First-principles data

When P21/c-phase Hf0.5Zr0.5O2 with 3.12% of cation sites Y, 3.12% of cation sites Sc and 1.56% of O sites vacant to compensate charge (fully relaxed, single Hf15Zr15YScO63 SQS) is calculated with hybrid DFT (HSE06), the mean static permittivity (at fixed strain) is 17.9, the lowest principal static permittivity (at fixed strain) is 15.3, the middle principal static permittivity (at fixed strain) is 18.5 and the highest principal static permittivity (at fixed strain) is 19.8. We ran LDA on r²SCAN+rVV10 geometries on a KNbO3(001) thin-film capacitor (polar tetragonal P4mm phase) with Ni-terminated NiAl(001) electrodes at zero bias (short circuit) (17 cation layers, NbO2-terminated, CsCl-type NiAl strained to match the film, abrupt interfaces, single domain) (remark: the same calculation in HSE06 missed its lab check; sensitive to the k-mesh; carriers spilled into the film in r2SCAN+rVV10, so barriers and fields reflect a pinned band edge, not the interface) and found that its electron barrier (interface that the polarization points away from) is -0.11 eV, its electron barrier (interface that the polarization points toward) is -0.45 eV, its hole barrier (interface that the polarization points away from) is 1.63 eV and its hole barrier (interface that the polarization points toward) is 1.97 eV. When initially bare Pt(111), after adsorbing 7.5 Cl per nm² (0.80 nm² cell) is calculated with rev-vdW-DF2//r²SCAN+rVV10 (remark: r2SCAN+rVV10 missed its lab check on level shifts; r2SCAN+rVV10's magnetism here may be an artefact), the work function is 5.94 eV and the change in work function from the unmodified surface is 0.01 eV. When CH2CO/IrSi(011), Si-terminated, axes b < a < c is calculated with r²SCAN+rVV10//rev-vdW-DF2 (remark: the same calculation in rev-vdW-DF2 missed its lab check on binding energies), the harmonic free energy of adsorption at 10 Pa (200 °C) is -1.02 eV, the harmonic free energy of adsorption at 10 Pa (300 °C) is -0.74 eV and the harmonic free energy of adsorption at 10 Pa (400 °C) is -0.45 eV. When a complex of an Al substitutional on Zn and a vacancy on the Zn sublattice (Al(Zn)–V(Zn)) in ZnGaInO4 in P2/m (cation-ordered structure, lowest-energy configuration for each charge state) is calculated with DFT (r2SCAN) (remark: not checked against measurements), the lowest principal value of the elastic dipole (positive if it expands the crystal) (charge -1, Fermi level at the valence band top) is -10.6 eV, the middle principal value of the elastic dipole (positive if it expands the crystal) (charge -1, Fermi level at the valence band top) is -6.7 eV and the highest principal value of the elastic dipole (positive if it expands the crystal) (charge -1, Fermi level at the valence band top) is -5.9 eV. We ran CCSD(T)//ωB97X-D3(BJ) on gas-phase Sn(OH)3⁺ production via e⁻ + Sn(OH)4 → Sn(OH)3⁺ + OH + 2e⁻ (remark: not checked against measurements) and found that its thermochemical threshold energy at 0 K is 11.91 eV. We ran r²SCAN + Landauer transport on the MnP-type PtSi(010)/7.5 F atoms per nm²/MnP-type PtSi(010) junction (stack given from the bottom upwards, close-packed rows aligned) (remark: this method missed its lab check on sharp joins of pure metals; an idealized interface) and found that its specific resistance is 4.18 fΩ m², its mean electron reflection probability is 64.2 % and its Landauer conductance per area is 0.1537 ×10¹⁵ S/m². We ran HSE06//r²SCAN+rVV10 on the removal of one surface atom as GaF3(g) on (0001) surface of GaN, three quarters of its topmost gallium atoms capped by OH and the remainder by H2O, following adsorption of 3.8 HF per square nanometer (cell area 1.05 nm²) (remark: not checked against measurements; a rebuilt layer, which a real surface needn't reach; an upper bound; the polar slab has an unscreened field; the starting surface has a lower form) and found that its removal energy (at the easiest site found, with any ligands taken from the surface) is 2.38 eV. When a P substitutional on W (P(W)) in 2H-WS2 in P6_3/mmc is calculated with hybrid DFT (HSE06) (remark: this method missed its lab check), the transition level above valence band (0/-1) is 0.31 eV and the transition level below conduction band (0/-1) is 1.28 eV. We ran DFT (r2SCAN) on P21/c HfO2 with 12.5% of the cations replaced by Eu, charge-balanced by O vacancies at 3.12% site concentration (fully relaxed, single Hf28Eu4O62 SQS) and found that its mean static permittivity (at fixed strain) is 17.9, its lowest principal static permittivity (at fixed strain) is 15.4, its middle principal static permittivity (at fixed strain) is 18.4 and its highest principal static permittivity (at fixed strain) is 19.9. We ran r²SCAN-D4/SMD//B3LYP-D4 with 12 explicit outer waters on the aqueous-phase displacement of H2O from the [CoCl(H2O)5]²⁺ ion by Cl⁻ to form [CoCl2(H2O)4]⁺ (remark: the same calculation in ωB97M-V/SMD missed its lab check; the method's mean absolute error on like measurements is 1.9 log units) and found that its log10 of the binding constant at 25 °C is -0.6. We ran hybrid DFT (HSE06) on a F substitutional on O (F(O)) in hafnon (HfSiO4) (each chemical potential set to the energy per atom of the pure element) (remark: not checked against measurements) and found that its formation energy with Fermi level in mid gap is 0.37 eV, its most stable charge with Fermi level in mid gap is 1 e, its formation energy with Fermi level at valence band top (charge +1) is -3.24 eV and its formation energy with Fermi level at valence band top (charge -1) is 7.75 eV. We ran hybrid DFT (HSE06) on Si on As's site in CuAu-ordered GaAlAs2 in P-4m2 (an ordered alloy) and found that its distance from the Si atom to its nearest neighbour, Al (charge 0) is 2.41 Å and its displacement of the Si atom from the lattice site (charge 0) is 0.04 Å. When the reaction Rh(C2H4)2(Cp)* → Rh(cyclo[CCHCHCHCH])(C2H4)2* + H* on Rh(111) is calculated with RPBE//rev-vdW-DF2 (remark: this method puts whole depositions too far uphill), the reaction energy (each species adsorbed separately) is -0.91 eV. We ran DFT (r2SCAN) on Rh2Lu Laves phase (after r2SCAN structural relaxation) and found that its product ρλ of resistivity and mean free path (constant mean free path) is 15.2 ×10⁻¹⁶ Ω m². When HfCl4 adsorbed on a full inhibitor layer of aniline (bound by aniline → C6H6N* + ½ H2; 4.5 per nm²) on bare TiN(100) (1.78 nm² cell) is calculated with optB88-vdW//r²SCAN+rVV10 (remark: not checked against measurements), the molecular adsorption energy (negative if bound) is -0.43 eV.